According to r2SCAN meta-GGA, Ge on Y's site next to N on O's site in cubic Y2O3 (Ia-3) (charge +4, C1 symmetry, local vibrational mode: the highest of 4 found about its light atoms) (remark: its lab check passed, but had no case like this) has a wave number within the harmonic approximation of 924 cm⁻¹ and a harmonic vibrational frequency with the defect's ¹⁴N replaced by ¹⁵N of 905 cm⁻¹.

According to optB88-vdW//r2SCAN+rVV10, the reaction MoCl5 → MoCl4* + Cl* at a full inhibitor layer of CF3C2H4SH (bound by CF3C2H4SH + OH* → C3H4SF3* + H2O; 2.7 per nm²), less one molecule per cell, on a-Al2O3 (7.2 OH/nm²) (1.11 nm² cell) (remark: not checked against measurements; a product has no bond to the surface, and might desorb; one patch of a glass that a learned potential made; other bonds change too; the slab has a lower form) has an E(adsorbed products) − E(separated reactants) of -2.33 eV.